Relaxed structures from a DFT study of N on Si's site at the C core of the basal 90° Shockley partial in SiC (P63mc)

They can include metastable forms and reference structures, such as a clean host or a free molecule. Learned potentials proposed many of the starting structures, and made any amorphous part.

The defect in the dipole's cell (C448NSi447, charge +1), relaxed in r2SCAN:
896
Lattice="19.5304 -20.1947 -1.4829 17.7455 20.1947 1.5496 0 0 12.3107" pbc="T T T"
C 7.022 -2.888 -0.115
Si 5.27 -2.298 -0.085
C 19.096 -17.972 -0.019
Si 20.891 -17.346 -0.012
C 20.981 -15.453 0.009
C 15.687 -15.425 -0.007
Si 17.46 -14.802 0.003
Si 22.77 -14.824 0.021
C 17.499 -12.909 0.021
C 22.814 -12.921 0.04
Si 15.735 -12.277 0.017
Si 21.039 -12.286 0.034
C 10.428 -10.409 0.017
C 15.737 -10.398 0.031
C 21.052 -10.392 0.047
Si 13.964 -9.781 0.028
Si 19.272 -9.761 0.043
C 8.649 -7.94 -0.005
C 13.945 -7.903 0.041
Si 10.424 -7.354 0.026
C 10.418 -5.5 0.042
C 31.809 -5.319 0.031
Si 6.941 -4.815 -0.05
Si 28.178 -4.576 0.04
C 33.729 -2.813 -0.001
C 28.167 -2.602 0.004
Si 31.961 -2.15 -0.018
Si 26.388 -12.312 0.061
C 26.399 -10.398 0.062
Si 24.618 -9.747 0.059
C 19.252 -7.865 0.057
C 24.616 -7.832 0.069
C 29.971 -7.827 0.057
Si 15.701 -7.262 0.051
Si 21.024 -7.231 0.065
Si 26.399 -7.178 0.071
C 15.651 -5.378 0.071
C 20.97 -5.34 0.083
C 26.383 -5.257 0.083
Si 12.152 -4.829 0.058
Si 17.399 -4.73 0.08
Si 22.74 -4.693 0.094
C 12.108 -2.94 0.091
C 17.285 -2.837 0.101
C 22.622 -2.799 0.122
Si 10.356 -2.431 0.077
Si 15.494 -2.223 0.103
Si 20.797 -2.187 0.112
Si 26.224 -2.075 0.132
C 15.258 -0.336 0.127
C 20.577 -0.303 0.131
Si 18.773 0.323 0.116
C 9.913 -0.562 0.222
Si 13.437 0.276 0.152
Si 24.047 0.371 0.192
C 7.783 1.994 0.182
C 25.84 -0.22 0.299
C 8.526 -0.471 0.73
N 7.717 0.575 0.849
C 29.616 -0.195 1.306
Si 7.905 -2.331 1.415
Si 4.651 0.309 1.433
Si 31.405 0.386 1.43
Si 18.238 -17.334 1.522
C 18.326 -15.442 1.54
Si 14.831 -14.777 1.534
Si 7.768 -7.334 1.525
C 7.782 -5.465 1.5
C 4.41 -2.9 1.471
C 30.994 -2.76 1.534
Si 2.687 -2.221 1.468
Si 34.66 -2.187 1.532
Si 29.205 -2.051 1.503
C 2.854 -0.319 1.46
C 34.868 -0.293 1.498
Si 36.667 0.331 1.515
C 4.926 2.196 1.478
C 31.582 2.275 1.503
Si 6.745 2.86 1.546
Si 33.355 2.881 1.52
Si 28.164 3.023 1.526
C 6.811 4.722 1.536
C 28.177 4.872 1.541
Si 29.946 5.453 1.541
Si 10.429 10.438 1.55
C 15.798 12.308 1.533
C 21.103 12.29 1.534
Si 17.581 12.929 1.53
Si 22.876 12.897 1.531
Si 12.24 12.974 1.533
C 17.639 14.822 1.51
C 22.914 14.785 1.509
Si 19.428 15.446 1.504
Si 14.094 15.484 1.507
C 19.545 17.345 1.478
Si 17.799 17.992 1.478
C 23.65 -15.461 1.563
Si 20.106 -14.812 1.551
C 14.856 -12.894 1.553
C 20.151 -12.914 1.569
C 25.484 -12.929 1.599
Si 13.09 -12.271 1.55
Si 18.382 -12.284 1.564
Si 23.707 -12.287 1.586
C 13.088 -10.404 1.563
C 18.389 -10.395 1.578
C 23.723 -10.386 1.594
Si 11.314 -9.803 1.559
Si 16.615 -9.767 1.574
Si 21.94 -9.753 1.59
Si 27.291 -9.746 1.605
C 11.304 -7.939 1.565
C 16.591 -7.877 1.588
C 21.928 -7.851 1.603
C 27.295 -7.82 1.608
Si 13.058 -7.3 1.579
Si 18.355 -7.244 1.597
Si 23.707 -7.21 1.61
Si 29.078 -7.171 1.595
C 13.025 -5.424 1.599
C 18.299 -5.356 1.616
C 23.666 -5.311 1.627
C 29.091 -5.237 1.581
Si 9.545 -4.892 1.572
Si 14.76 -4.756 1.611
Si 20.058 -4.715 1.626
Si 30.921 -4.661 1.567
Si 25.446 -4.646 1.632
C 9.565 -3.038 1.61
C 14.659 -2.862 1.637
C 19.938 -2.821 1.647
Si 12.879 -2.272 1.645
Si 18.132 -2.202 1.642
C 15.941 2.201 1.636
C 21.25 2.231 1.639
C 26.428 2.392 1.637
Si 12.322 2.771 1.642
Si 17.706 2.838 1.63
Si 22.988 2.879 1.641
C 12.24 4.669 1.605
C 17.617 4.726 1.606
C 22.922 4.764 1.607
Si 8.632 5.298 1.576
Si 14.027 5.332 1.601
Si 19.382 5.366 1.603
Si 24.664 5.435 1.594
C 8.638 7.221 1.565
C 13.993 7.238 1.578
C 19.34 7.259 1.581
C 24.644 7.306 1.574
C 29.953 7.323 1.558
Si 12.206 7.865 1.573
Si 17.56 7.879 1.577
Si 22.87 7.899 1.576
Si 28.179 7.925 1.56
C 12.206 9.776 1.555
C 17.55 9.77 1.557
C 22.858 9.773 1.559
Si 15.776 10.407 1.553
Si 21.091 10.401 1.554
Si 26.398 10.387 1.559
C 25.351 -2.746 1.668
Si 23.489 -2.156 1.666
C 12.554 -0.39 1.704
C 17.921 -0.317 1.655
C 23.219 -0.278 1.716
Si 16.109 0.308 1.659
Si 21.42 0.339 1.674
C 10.523 2.079 1.656
Si 10.705 0.189 1.811
Si 26.621 0.546 1.881
Si 7.243 0.395 2.781
Si 28.828 0.55 2.809
C 5.517 -0.34 2.934
Si 6.93 -4.835 3.022
C 7.001 -2.944 2.952
Si 5.304 -2.251 2.983
C 32.23 -0.263 2.983
Si 2.022 0.324 3
Si 34.026 0.348 3.032
C 2.225 2.215 3.012
C 29.005 2.396 3.044
Si 4.032 2.842 3.021
Si 30.764 2.944 3.049
C 14.971 14.839 3.05
C 20.28 14.802 3.048
Si 22.056 15.411 3.049
Si 16.772 15.463 3.045
C 16.887 17.361 3.023
C 19.094 -17.97 3.062
Si 20.888 -17.342 3.072
C 15.687 -15.425 3.071
C 20.979 -15.45 3.09
Si 17.46 -14.802 3.081
Si 22.768 -14.82 3.105
C 17.499 -12.909 3.099
C 22.813 -12.918 3.121
Si 15.736 -12.277 3.095
Si 21.039 -12.285 3.113
Si 26.387 -12.306 3.145
C 10.428 -10.409 3.094
C 15.737 -10.397 3.109
C 21.052 -10.391 3.125
C 26.398 -10.394 3.143
Si 13.964 -9.78 3.105
Si 19.272 -9.761 3.121
Si 24.618 -9.746 3.138
C 8.648 -7.937 3.07
C 13.944 -7.9 3.116
C 19.252 -7.865 3.134
C 24.615 -7.831 3.147
C 29.971 -7.826 3.135
Si 10.42 -7.345 3.098
Si 15.701 -7.261 3.128
Si 21.024 -7.231 3.144
Si 26.399 -7.178 3.15
C 10.41 -5.487 3.111
C 15.649 -5.376 3.147
C 31.809 -5.318 3.109
Si 12.144 -4.818 3.139
Si 28.178 -4.576 3.117
C 33.73 -2.813 3.077
C 28.167 -2.602 3.082
Si 31.961 -2.15 3.06
C 7.629 2.2 3.065
C 34.2 2.238 3.058
C 9.526 4.63 3.128
C 14.938 4.708 3.144
C 20.277 4.739 3.146
C 25.545 4.836 3.134
C 30.81 4.818 3.075
Si 11.324 5.3 3.135
Si 5.916 5.364 3.077
Si 16.713 5.353 3.14
Si 22.032 5.385 3.142
Si 27.3 5.47 3.09
C 11.311 7.22 3.114
C 16.672 7.251 3.119
C 21.997 7.272 3.118
C 27.294 7.332 3.097
Si 9.533 7.87 3.104
Si 14.886 7.873 3.114
Si 20.221 7.886 3.116
Si 25.52 7.918 3.109
C 9.537 9.788 3.091
C 14.882 9.771 3.095
C 20.208 9.771 3.096
C 25.512 9.781 3.099
Si 13.104 10.416 3.091
Si 18.437 10.403 3.092
Si 23.739 10.393 3.094
C 13.124 12.327 3.074
C 18.455 12.298 3.072
C 23.743 12.271 3.075
Si 14.917 12.943 3.069
Si 20.23 12.915 3.069
C 20.971 -5.34 3.161
C 26.383 -5.258 3.161
Si 17.398 -4.729 3.157
Si 22.74 -4.693 3.171
C 12.087 -2.93 3.175
C 17.281 -2.836 3.177
C 22.623 -2.799 3.199
Si 10.329 -2.39 3.188
Si 15.488 -2.222 3.179
Si 20.798 -2.187 3.189
Si 26.225 -2.075 3.21
C 15.245 -0.336 3.199
C 20.578 -0.303 3.207
Si 13.417 0.274 3.236
Si 18.774 0.323 3.192
C 13.25 2.166 3.184
C 18.608 2.215 3.172
C 23.866 2.262 3.187
Si 9.536 2.706 3.157
Si 15.027 2.817 3.171
Si 20.36 2.853 3.173
Si 25.569 2.973 3.173
Si 24.047 0.371 3.269
C 9.867 -0.545 3.422
C 25.84 -0.22 3.377
C 8.283 -0.525 3.992
C 29.615 -0.195 4.383
C 4.427 -2.872 4.532
Si 7.882 -2.359 4.471
Si 2.695 -2.216 4.543
C 2.89 -0.316 4.525
Si 4.691 0.31 4.502
Si 31.404 0.386 4.508
C 17.974 19.89 4.545
Si 18.237 -17.332 4.602
C 23.652 -15.467 4.644
C 18.326 -15.441 4.62
Si 14.83 -14.776 4.612
Si 20.106 -14.811 4.631
C 14.856 -12.893 4.63
C 20.151 -12.914 4.648
Si 13.09 -12.271 4.627
Si 18.382 -12.283 4.642
C 13.087 -10.403 4.639
Si 11.313 -9.802 4.634
C 11.302 -7.937 4.637
Si 7.766 -7.338 4.603
C 7.778 -5.475 4.576
Si 30.921 -4.661 4.645
C 30.994 -2.76 4.612
Si 34.659 -2.187 4.612
Si 29.204 -2.051 4.581
C 34.865 -0.293 4.58
Si 36.662 0.333 4.6
C 4.913 2.2 4.555
C 31.582 2.275 4.581
Si 6.742 2.825 4.596
Si 33.355 2.882 4.598
Si 28.164 3.023 4.604
C 6.806 4.712 4.616
C 28.177 4.872 4.618
Si 29.946 5.453 4.618
C 8.636 7.224 4.643
C 29.953 7.323 4.636
Si 28.179 7.925 4.637
C 12.206 9.777 4.633
C 17.55 9.771 4.635
C 22.858 9.773 4.636
Si 10.429 10.439 4.629
Si 15.776 10.407 4.63
Si 21.089 10.399 4.632
Si 26.397 10.389 4.635
C 15.797 12.308 4.611
C 21.101 12.287 4.611
Si 17.581 12.929 4.607
Si 22.872 12.89 4.611
Si 12.24 12.974 4.611
C 17.638 14.822 4.588
C 22.909 14.768 4.588
Si 19.425 15.448 4.584
Si 14.094 15.484 4.586
C 19.538 17.346 4.562
Si 17.793 17.993 4.561
C 25.486 -12.939 4.682
Si 23.709 -12.291 4.667
C 18.389 -10.395 4.656
C 23.724 -10.389 4.673
Si 16.615 -9.767 4.651
Si 21.942 -9.754 4.668
Si 27.29 -9.748 4.685
C 16.591 -7.877 4.665
C 21.929 -7.852 4.681
C 27.295 -7.821 4.687
Si 13.057 -7.299 4.654
Si 18.355 -7.245 4.675
Si 23.707 -7.21 4.689
Si 29.078 -7.172 4.674
C 13.023 -5.424 4.673
C 18.299 -5.357 4.692
C 23.666 -5.312 4.705
C 29.09 -5.238 4.659
Si 9.541 -4.899 4.651
Si 14.759 -4.755 4.688
Si 20.058 -4.715 4.703
Si 25.446 -4.646 4.71
C 9.552 -3.057 4.696
C 14.657 -2.861 4.714
C 19.938 -2.822 4.724
C 25.351 -2.746 4.746
Si 12.875 -2.264 4.725
Si 18.133 -2.202 4.717
Si 23.489 -2.156 4.743
C 17.921 -0.317 4.728
Si 16.11 0.308 4.732
C 10.502 2.09 4.716
C 15.942 2.201 4.712
C 21.25 2.231 4.717
C 26.428 2.392 4.715
Si 12.307 2.771 4.711
Si 17.706 2.838 4.707
Si 22.988 2.879 4.719
C 12.238 4.671 4.679
C 17.617 4.726 4.683
C 22.922 4.764 4.685
Si 8.624 5.298 4.656
Si 14.025 5.332 4.677
Si 19.382 5.367 4.68
Si 24.664 5.435 4.671
C 13.993 7.238 4.656
C 19.34 7.26 4.658
C 24.643 7.306 4.651
Si 12.206 7.865 4.65
Si 17.56 7.88 4.654
Si 22.87 7.899 4.653
C 12.564 -0.381 4.795
C 23.219 -0.278 4.794
Si 21.421 0.339 4.751
Si 10.693 0.191 4.894
Si 26.621 0.546 4.959
Si 7.452 0.241 5.787
Si 28.828 0.55 5.887
C 7.013 -2.961 6.036
C 5.597 -0.351 5.977
C 19.097 -17.97 6.14
C 15.686 -15.424 6.148
C 8.648 -7.941 6.147
Si 6.933 -4.84 6.102
Si 5.326 -2.251 6.055
Si 31.96 -2.15 6.138
C 32.228 -0.263 6.062
Si 2.05 0.322 6.072
Si 34.023 0.349 6.111
C 7.672 2.124 6.085
C 2.229 2.214 6.092
C 34.2 2.239 6.137
C 29.005 2.396 6.122
Si 4.037 2.835 6.1
Si 30.763 2.945 6.126
C 18.456 12.299 6.149
Si 14.917 12.943 6.147
Si 20.232 12.918 6.146
C 14.971 14.839 6.128
C 20.285 14.808 6.125
Si 22.064 15.423 6.119
Si 16.771 15.463 6.124
C 16.885 17.361 6.104
Si 20.893 -17.344 6.15
C 20.982 -15.452 6.17
Si 17.459 -14.801 6.159
Si 22.775 -14.829 6.186
C 17.498 -12.909 6.177
C 22.816 -12.926 6.202
Si 15.735 -12.277 6.173
Si 21.041 -12.288 6.192
Si 26.39 -12.322 6.227
C 10.428 -10.41 6.17
C 15.737 -10.398 6.186
C 21.053 -10.394 6.203
C 26.399 -10.403 6.223
Si 13.964 -9.781 6.181
Si 19.273 -9.762 6.199
Si 24.62 -9.751 6.216
C 13.944 -7.903 6.191
C 19.253 -7.865 6.212
C 24.616 -7.834 6.225
C 29.971 -7.828 6.213
Si 10.421 -7.351 6.174
Si 15.701 -7.262 6.204
Si 21.025 -7.233 6.221
Si 26.399 -7.179 6.228
C 10.413 -5.498 6.186
C 15.651 -5.378 6.222
C 20.971 -5.341 6.239
C 26.383 -5.258 6.239
C 31.809 -5.319 6.187
Si 12.146 -4.823 6.215
Si 17.399 -4.73 6.233
Si 22.74 -4.694 6.249
Si 28.177 -4.576 6.195
C 33.728 -2.813 6.156
C 28.166 -2.602 6.159
C 18.608 2.215 6.249
Si 9.545 2.697 6.22
Si 15.025 2.818 6.246
Si 20.36 2.853 6.25
C 9.528 4.627 6.205
C 14.938 4.709 6.22
C 20.277 4.739 6.224
C 25.545 4.836 6.211
C 30.81 4.818 6.153
Si 5.921 5.349 6.156
Si 11.323 5.299 6.211
Si 16.713 5.354 6.217
Si 22.032 5.384 6.219
Si 27.3 5.469 6.167
C 11.311 7.219 6.191
C 16.672 7.252 6.196
C 21.997 7.271 6.196
C 27.294 7.331 6.174
Si 9.532 7.867 6.182
Si 14.887 7.873 6.192
Si 20.221 7.885 6.193
Si 25.52 7.918 6.186
C 9.536 9.787 6.17
C 14.882 9.771 6.173
C 20.208 9.77 6.174
C 25.512 9.781 6.176
Si 13.105 10.416 6.169
Si 18.438 10.403 6.17
Si 23.739 10.391 6.172
C 13.124 12.327 6.152
C 23.741 12.266 6.153
C 12.092 -2.937 6.251
C 17.286 -2.837 6.253
C 22.623 -2.8 6.277
Si 10.331 -2.405 6.265
Si 15.495 -2.221 6.253
Si 20.797 -2.187 6.266
Si 26.224 -2.075 6.288
C 15.262 -0.336 6.274
C 20.577 -0.304 6.284
Si 13.44 0.275 6.305
Si 18.773 0.323 6.268
Si 24.047 0.371 6.347
C 13.248 2.168 6.255
C 23.866 2.262 6.264
Si 25.569 2.973 6.251
C 9.897 -0.569 6.524
C 25.84 -0.22 6.455
C 8.328 -0.556 7.151
C 29.614 -0.195 7.462
C 4.439 -2.872 7.608
Si 7.901 -2.38 7.563
Si 2.708 -2.217 7.619
C 2.929 -0.32 7.594
Si 4.755 0.292 7.559
Si 31.403 0.386 7.586
C 4.936 2.18 7.626
Si 6.771 2.771 7.646
C 19.547 17.348 7.638
Si 17.8 17.993 7.638
C 17.991 19.89 7.621
Si 18.237 -17.333 7.678
C 23.662 -15.487 7.724
C 18.325 -15.442 7.696
Si 14.83 -14.776 7.689
Si 20.105 -14.812 7.708
C 14.856 -12.894 7.708
C 20.15 -12.915 7.725
Si 13.09 -12.271 7.705
Si 18.381 -12.284 7.72
Si 23.717 -12.306 7.745
C 13.088 -10.404 7.717
C 18.389 -10.396 7.733
Si 11.313 -9.805 7.711
Si 16.614 -9.767 7.729
Si 21.945 -9.759 7.746
C 11.303 -7.942 7.714
C 16.591 -7.877 7.742
Si 7.766 -7.343 7.681
Si 13.059 -7.305 7.73
C 7.78 -5.484 7.657
C 13.029 -5.433 7.746
C 29.09 -5.238 7.736
Si 9.546 -4.917 7.728
Si 30.92 -4.661 7.723
C 30.993 -2.76 7.69
Si 34.66 -2.187 7.689
Si 29.204 -2.051 7.659
C 34.869 -0.292 7.655
Si 36.668 0.333 7.673
C 31.581 2.275 7.659
Si 33.354 2.882 7.676
Si 28.164 3.023 7.681
C 6.823 4.67 7.687
C 28.177 4.872 7.696
Si 8.631 5.286 7.732
Si 24.664 5.435 7.749
Si 29.946 5.453 7.696
C 8.638 7.214 7.721
C 13.993 7.238 7.733
C 19.341 7.259 7.736
C 24.644 7.306 7.729
C 29.953 7.323 7.713
Si 12.206 7.864 7.728
Si 17.56 7.88 7.732
Si 22.87 7.897 7.731
Si 28.179 7.925 7.714
C 12.206 9.776 7.71
C 17.551 9.771 7.712
C 22.857 9.771 7.713
Si 10.429 10.437 7.707
Si 15.776 10.407 7.708
Si 21.089 10.398 7.709
Si 26.398 10.387 7.713
C 15.798 12.309 7.689
C 21.101 12.286 7.688
Si 17.582 12.93 7.685
Si 22.872 12.891 7.686
Si 12.24 12.973 7.689
C 17.641 14.823 7.666
C 22.909 14.771 7.662
Si 19.429 15.45 7.661
Si 14.093 15.484 7.664
C 25.496 -12.975 7.765
C 23.729 -10.399 7.751
Si 27.292 -9.75 7.761
C 21.93 -7.855 7.758
C 27.296 -7.822 7.763
Si 18.355 -7.245 7.752
Si 23.708 -7.211 7.766
Si 29.078 -7.172 7.751
C 18.299 -5.357 7.77
C 23.666 -5.312 7.783
Si 14.763 -4.759 7.763
Si 20.058 -4.715 7.78
Si 25.445 -4.646 7.788
C 9.569 -3.084 7.777
C 14.67 -2.865 7.787
C 19.939 -2.822 7.802
C 25.351 -2.746 7.823
Si 12.894 -2.272 7.794
Si 18.134 -2.203 7.795
Si 23.488 -2.156 7.821
C 17.925 -0.318 7.807
Si 16.117 0.308 7.809
Si 21.419 0.339 7.829
C 10.518 2.077 7.789
C 15.942 2.2 7.788
C 21.249 2.23 7.794
C 26.428 2.392 7.792
Si 12.313 2.772 7.785
Si 17.706 2.838 7.784
Si 22.988 2.879 7.796
C 12.241 4.671 7.756
C 17.617 4.726 7.761
C 22.922 4.764 7.762
Si 14.026 5.332 7.754
Si 19.382 5.366 7.758
C 12.609 -0.385 7.862
C 23.218 -0.278 7.871
Si 10.764 0.173 7.951
Si 26.621 0.546 8.037
Si 7.506 0.229 8.856
Si 28.827 0.55 8.965
C 7.022 -2.968 9.126
Si 5.339 -2.261 9.138
C 5.646 -0.366 9.069
C 32.229 -0.263 9.139
Si 2.058 0.318 9.134
C 19.098 -17.972 9.214
Si 20.895 -17.348 9.222
C 20.981 -15.455 9.243
C 15.686 -15.424 9.226
Si 17.459 -14.802 9.236
C 10.428 -10.409 9.249
C 8.647 -7.941 9.229
Si 6.939 -4.845 9.184
C 33.729 -2.813 9.232
C 28.166 -2.602 9.237
Si 31.961 -2.15 9.216
Si 34.025 0.349 9.187
C 7.7 2.088 9.181
C 2.242 2.208 9.167
C 34.199 2.239 9.213
C 29.005 2.396 9.199
Si 4.06 2.815 9.176
Si 30.763 2.945 9.204
C 30.81 4.818 9.231
Si 5.942 5.29 9.243
Si 27.3 5.47 9.245
C 9.537 9.782 9.248
Si 13.105 10.416 9.246
Si 18.438 10.403 9.247
Si 23.739 10.389 9.249
C 13.125 12.327 9.229
C 18.457 12.299 9.227
C 23.741 12.264 9.228
Si 14.918 12.943 9.224
Si 20.233 12.918 9.224
C 14.971 14.839 9.205
C 20.289 14.808 9.202
Si 22.069 15.423 9.194
Si 16.772 15.463 9.201
C 16.887 17.361 9.179
Si 22.772 -14.831 9.257
C 17.498 -12.909 9.254
C 22.813 -12.928 9.275
Si 15.735 -12.277 9.25
Si 21.04 -12.288 9.268
Si 26.393 -12.321 9.297
C 15.737 -10.398 9.264
C 21.053 -10.394 9.28
C 26.401 -10.403 9.296
Si 13.964 -9.781 9.26
Si 19.273 -9.762 9.276
Si 24.621 -9.751 9.292
C 13.944 -7.903 9.271
C 19.252 -7.866 9.29
C 24.616 -7.835 9.302
C 29.972 -7.828 9.29
Si 10.424 -7.358 9.253
Si 15.7 -7.263 9.282
Si 21.025 -7.233 9.299
Si 26.399 -7.179 9.305
C 10.422 -5.509 9.265
C 15.651 -5.379 9.301
C 20.971 -5.341 9.316
C 26.383 -5.258 9.316
C 31.809 -5.319 9.265
Si 12.161 -4.841 9.29
Si 17.4 -4.731 9.311
Si 22.74 -4.694 9.327
Si 28.177 -4.576 9.273
C 12.132 -2.966 9.323
C 17.288 -2.838 9.332
Si 10.385 -2.458 9.329
Si 15.498 -2.224 9.331
Si 20.797 -2.187 9.345
Si 18.773 0.322 9.348
C 13.253 2.168 9.332
C 18.607 2.215 9.327
C 23.866 2.262 9.342
Si 9.562 2.689 9.294
Si 15.029 2.819 9.323
Si 20.359 2.852 9.328
Si 25.569 2.973 9.329
C 9.534 4.617 9.281
C 14.939 4.709 9.298
C 20.277 4.739 9.302
C 25.545 4.836 9.289
Si 11.326 5.296 9.288
Si 16.714 5.354 9.295
Si 22.032 5.384 9.297
C 11.312 7.216 9.269
C 16.673 7.252 9.274
C 21.997 7.271 9.274
C 27.295 7.331 9.252
Si 9.532 7.859 9.261
Si 14.887 7.873 9.269
Si 20.221 7.885 9.271
Si 25.521 7.917 9.264
C 14.882 9.771 9.25
C 20.208 9.769 9.252
C 25.512 9.78 9.254
C 22.622 -2.8 9.355
Si 26.224 -2.075 9.365
C 15.271 -0.337 9.355
C 20.577 -0.304 9.363
Si 13.457 0.276 9.379
Si 24.046 0.371 9.425
C 10.008 -0.628 9.531
C 25.84 -0.22 9.533
C 8.557 -0.703 9.961
C 29.615 -0.195 10.539
Si 7.943 -2.359 10.63
Si 4.753 0.276 10.626
C 7.782 -5.476 10.742
C 4.426 -2.899 10.672
Si 2.702 -2.225 10.69
Si 29.204 -2.051 10.736
C 2.91 -0.33 10.661
C 34.87 -0.293 10.73
Si 36.67 0.331 10.746
Si 31.404 0.386 10.663
C 4.947 2.149 10.718
C 31.582 2.275 10.736
C 17.64 14.822 10.742
C 22.913 14.764 10.737
Si 19.429 15.448 10.736
Si 14.094 15.484 10.741
C 19.546 17.345 10.709
Si 17.801 17.992 10.712
C 17.996 19.889 10.691
Si 18.238 -17.334 10.753
C 23.656 -15.477 10.792
C 18.325 -15.443 10.773
Si 14.83 -14.776 10.767
Si 20.106 -14.813 10.783
C 25.488 -12.952 10.825
C 14.856 -12.894 10.786
C 20.15 -12.915 10.802
Si 13.09 -12.271 10.783
Si 18.381 -12.284 10.797
Si 23.711 -12.296 10.816
C 13.088 -10.404 10.796
C 18.389 -10.395 10.811
C 23.726 -10.393 10.827
Si 11.314 -9.804 10.791
Si 16.614 -9.767 10.807
Si 21.943 -9.756 10.823
Si 27.292 -9.749 10.837
C 11.303 -7.941 10.797
C 16.591 -7.877 10.821
C 21.929 -7.853 10.836
C 27.296 -7.821 10.84
Si 7.766 -7.34 10.763
Si 13.06 -7.306 10.812
Si 18.355 -7.245 10.83
Si 23.708 -7.211 10.843
Si 29.078 -7.172 10.828
C 13.03 -5.434 10.832
C 18.299 -5.357 10.848
C 29.09 -5.238 10.814
Si 9.555 -4.927 10.806
Si 14.764 -4.759 10.843
Si 30.921 -4.661 10.8
C 9.59 -3.105 10.846
C 30.994 -2.76 10.767
Si 34.661 -2.187 10.765
Si 6.8 2.623 10.782
Si 33.354 2.882 10.753
Si 28.164 3.023 10.759
C 6.846 4.586 10.804
C 12.243 4.671 10.835
C 17.617 4.726 10.839
C 22.922 4.764 10.84
C 28.177 4.872 10.774
Si 8.635 5.262 10.814
Si 14.028 5.333 10.832
Si 19.382 5.366 10.836
Si 24.664 5.435 10.827
Si 29.946 5.453 10.774
C 8.636 7.201 10.8
C 13.994 7.238 10.811
C 19.341 7.259 10.814
C 24.644 7.306 10.807
C 29.953 7.323 10.791
Si 12.207 7.864 10.805
Si 17.56 7.88 10.81
Si 22.87 7.898 10.809
Si 28.179 7.925 10.792
C 12.207 9.775 10.788
C 17.551 9.771 10.79
C 22.858 9.772 10.792
Si 10.43 10.437 10.783
Si 15.776 10.407 10.785
Si 21.089 10.398 10.787
Si 26.397 10.387 10.792
C 15.798 12.308 10.766
C 21.101 12.286 10.766
Si 17.582 12.929 10.763
Si 22.873 12.888 10.762
Si 12.24 12.973 10.766
C 23.666 -5.312 10.86
Si 20.058 -4.715 10.858
Si 25.445 -4.646 10.865
C 14.672 -2.865 10.869
C 19.939 -2.822 10.88
C 25.351 -2.746 10.901
Si 12.898 -2.274 10.87
Si 18.133 -2.203 10.875
Si 23.488 -2.156 10.899
C 12.61 -0.384 10.935
C 17.924 -0.318 10.888
C 23.218 -0.278 10.949
Si 16.114 0.307 10.891
Si 21.42 0.339 10.907
C 10.522 2.082 10.866
C 15.941 2.2 10.868
C 21.249 2.23 10.872
C 26.428 2.392 10.87
Si 12.321 2.774 10.862
Si 17.706 2.838 10.863
Si 22.988 2.879 10.874
Si 10.775 0.195 10.991
Si 26.621 0.546 11.114
Si 28.828 0.55 12.042
C 5.272 -0.466 12.206
C 32.23 -0.263 12.216
Si 2.048 0.315 12.212
C 2.236 2.207 12.24
Si 4.047 2.822 12.247
Si 34.026 0.348 12.263
C 34.2 2.238 12.29
C 29.005 2.396 12.277
Si 30.763 2.945 12.282
C 30.81 4.818 12.308
Si 5.928 5.328 12.296
Si 27.3 5.47 12.323
C 11.313 7.216 12.347
C 27.295 7.332 12.33
Si 9.533 7.863 12.335
Si 14.887 7.873 12.347
Si 20.221 7.886 12.349
Si 25.52 7.918 12.342
C 9.537 9.784 12.323
C 14.882 9.771 12.328
C 20.208 9.77 12.33
C 25.512 9.781 12.333
Si 13.105 10.416 12.323
Si 18.438 10.403 12.325
Si 23.739 10.391 12.328
C 13.125 12.327 12.307
C 18.456 12.298 12.305
C 23.741 12.268 12.308
Si 14.917 12.943 12.302
Si 20.232 12.916 12.301
C 14.972 14.839 12.283
C 20.284 14.803 12.279
Si 22.063 15.411 12.264
Si 16.772 15.463 12.278
C 16.888 17.36 12.255
C 13.247 2.167 12.416
C 18.607 2.215 12.406
C 23.866 2.262 12.42
Si 9.601 2.687 12.411
Si 15.027 2.818 12.403
Si 20.359 2.853 12.406
Si 25.569 2.973 12.406
C 9.537 4.614 12.367
C 14.938 4.708 12.377
C 20.277 4.739 12.38
C 25.545 4.836 12.367
Si 11.33 5.297 12.368
Si 16.714 5.354 12.373
Si 22.032 5.384 12.375
C 16.672 7.251 12.352
C 21.997 7.271 12.352
C 17.989 19.888 13.767
